Calculated properties

When tetragonal MgSb2 in #98 (temperature: 300, bands: hse06, carriers: holes, doping: 19) is calculated with perturbation theory (r2SCAN), the high-frequency dielectric constant ε_∞ used in the AMSET calculation is 13.8.